DFT results

* Sr-Ca-Pt-Au compound SrCaPtAu in F-43m, (110) surface plane, film thickness 7.6 Å: r2SCAN meta-GGA electron work function 2.75 eV
* hexagonal close-packed nickel(11-20) surface, film thickness 7.3 Å: r2SCAN meta-GGA electron work function 4.18 eV [experimental value: Ni (Fm-3m): work function 4.96 eV (average value)]
* nickel boride NiB4 in R-3m, (11-20) surface plane, film thickness 5.8 Å: HSE06 hybrid DFT (remark: doubtful) electron work function 5.23 eV
* Mg-Zn-Ga compound Mg4ZnGa in P4/mmm, (110) surface plane, film thickness 11.5 Å: r²SCAN+rVV10 electron work function 3.93 eV
* Ni-Al compound NiAl2 in C2/m, (100) surface plane, film thickness 6.4 Å: DFT-LDA electron work function 4.55 eV
* zirconium nickel sulfide Zr4NiS8 in C2/m, (100) surface plane, film thickness 12.5 Å: DFT (PBEsol) electron work function 3.93 eV
* V-Pd-Au compound VPdAu in I4mm, (100) surface plane, film thickness 11.0 Å: DFT (PBEsol) electron work function 4.61 eV
* Rh-Cu compound Rh8Cu in I4/mmm, (110) surface plane, film thickness 22.6 Å: DFT (PBEsol) electron work function 5.25 eV
* Co-Cu-Al compound CoCu4Al5 in C2/m, (100) surface plane, film thickness 20.0 Å: r2SCAN meta-GGA electron work function 4.15 eV
* L12 Fe3Pt(311) surface in Pm-3m, film thickness 6.6 Å: r2SCAN meta-GGA electron work function 4.38 eV
* Ti2Ni in I4/mmm, (100) surface, 13.4 Å film: DFT (PBEsol) electron work function 3.73 eV
* nickel bismuth telluride NiBiTe in P3m1, (11-20) surface plane, film thickness 4.0 Å: SG4 electron work function 4.45 eV